Simulation summary

Within rev-vdW-DF2, the band of the bend of CH bonded to two C and Pt (mixed with the C-C stretch of CH bonded to two C and Pt; rock of CH3 bonded to C; the 4th highest in wavenumber of 7 such; one mode per cell) at the reacting site after the step Pt(MeCp)Me3 → Pt(MeCp)Me2* + Me* on Ru(0001), with a quarter layer of O in hcp hollows (2×2) (1.0 nm² cell) (remark: such values missed their lab check in r2SCAN+rVV10; the product may have lower forms) is found to have a harmonic wavenumber of 982 cm-1.

Within r²SCAN, Si on La's site next to a vacancy of O in hexagonal La2O3 [P-3m1] (charge +3, at a 4-fold site of O, 6-fold site of O and a 4-fold site of O, C1 symmetry, local vibrational mode: the 3rd highest of 4, mainly a stretch of O-Si) (remark: its lab check passed, but had no case like this) is found to have a harmonic wavenumber of 783 cm-1, a harmonic wavenumber (³⁰Si in place of ²⁸Si at the defect's Si) of 780 cm-1 and a harmonic wavenumber (¹⁸O in place of ¹⁶O at an O 1.68 Å from the defect's Si) of 752 cm-1.

Within r2SCAN+rVV10, the band of the rock of CH2 bonded to two C (mixed with the Si-O stretch of OH bonded to Ir and Si; bend of CH bonded to two C and Ir; the 2nd highest in wavenumber of 5 such; one mode per cell) at the reacting site after the step O-H* + Ir(EtCp)(cod) → O-Ir(cod)* + EtCpH (cod = 1,5-cyclooctadiene) on low-cristobalite SiO2(101) (single-silanol coverage: 4.9 nm⁻²) (simulation cell of 1.6 nm²) (remark: such values missed their lab check in r2SCAN+rVV10; the product may have lower forms) is found to have a harmonic wavenumber of 853 cm-1.

Within PBEsol at r2SCAN's lattice, the O_{As}–V_{Ga} center in GaAs (charge -2, C3v symmetry, local vibrational mode: the only one, 2-fold degenerate) (remark: the cell may be too small) is found to have a harmonic wavenumber (64-site cell, one k-point) of 388 cm-1.

Within r2SCAN+rVV10, the band of the rock of CH3 bonded to Si (the higher in wavenumber of 2 such; 3 modes per cell) at the reacting site after the step SiMe3(NMe2) → SiMe3* + NMe2* on clean Cu(100) (simulation cell of 1.0 nm²) (remark: such values missed their lab check in r2SCAN+rVV10; the product may have lower forms) is found to have a harmonic wavenumber (intensity-weighted mean) of 825 cm-1 and a harmonic wavenumber with D in place of H of 667 cm-1.

The Si_{Ga}–V_{Ga} center in GaN (charge -1, C1 symmetry, local vibrational mode: the 6th highest of 6 found about its light atoms, in a phonon gap) was studied in r²SCAN (remark: its lab check passed, but had no case like this; the defect has a further local mode, which wasn't calculated), where its harmonic wavenumber equals 404 cm-1 and its harmonic wavenumber (³⁰Si in place of ²⁸Si at the defect's Si) equals 398 cm-1.

The band of the bend of CH bonded to two C and three Mo (mixed with the bend of CH bonded to two C, Mo and Pt; the 2nd highest in wavenumber of 4 such; one mode per cell) at the reacting site after the step Pt(MeCp)Me3 → Pt(MeCp)Me2* + Me* on bare Mo(110) (1.1 nm² cell) was studied in PBEsol (remark: such values missed their lab check in r2SCAN+rVV10; other bonds also changed, which the equation doesn't show; the product may have lower forms), where its harmonic wavenumber equals 1039 cm-1.

Within PBEsol, the band of the rock of CH3 bonded to Al (mixed with the bend of OH bonded to two Al; antisymmetric Al-C stretch of CH3 bonded to Al; the 3rd highest in wavenumber of 3 such; 7 modes per cell) at the reacting site after the step O-SiMe3* + Al2Me6 → O-Al2Me5* + SiMe4 (earlier: SiMe3(NMe2) binds at O-H and loses NMe2 as HNMe2) on hydroxylated α-Al2O3(0001) surface with 15.3 bridging OH groups per nm² (simulation cell of 1.4 nm²) (remark: such values missed their lab check in r2SCAN+rVV10; the product may have lower forms; less sure, as it couples to atoms that were held) is found to have a harmonic wavenumber (intensity-weighted mean) of 618 cm-1.

The Al_{Si}–H_{i} center in zinc-blende SiC (3C polytype, charge 0, Cs symmetry, local vibrational mode: the 3rd highest of 3, a bend or wag of H across its bond to C, in a phonon gap) was studied in HSE06 at r2SCAN's lattice (remark: its lab check passed, but had no case like this), where its harmonic wavenumber equals 670 cm-1.

Cd on In's site next to interstitial H in zinc-blende InP [F-43m] (charge 0, C3v symmetry, local vibrational mode: the 3rd highest of 3 found about its light atoms, mostly of atoms other than the defect's H, in a phonon gap) was studied in HSE06 at r2SCAN's lattice (remark: its lab check passed, but had no case like this), where its harmonic wavenumber (64-site cell, one k-point) equals 224 cm-1.

Within PBEsol, the band of the umbrella of CH3 bonded to N (2 modes per cell) at the reacting site after the step N-H* + Mo(NtBu)2(NMe2)2 → N-Mo(NtBu)2(NMe2)* + HNMe2 on β-Si3N4(0001) with 6.0 NH2/nm² and 6.0 NH/nm² (simulation cell of 1.5 nm²) (remark: such values missed their lab check in r2SCAN+rVV10; the product may have lower forms) is found to have a harmonic wavenumber (intensity-weighted mean) of 1375 cm-1.

The Nb_{Zr}–Si_{Zr} center in baddeleyite (ZrO2) (charge 0, C1 symmetry, local vibrational mode: the 2nd highest of 2, mainly a stretch of O-Si) was studied in r²SCAN (remark: its lab check passed, but had no case like this), where its harmonic wavenumber equals 874 cm-1, its harmonic wavenumber (³⁰Si in place of ²⁸Si at the defect's Si) equals 866 cm-1 and its harmonic wavenumber (¹⁸O in place of ¹⁶O at an O 1.65 Å from the defect's Si) equals 844 cm-1.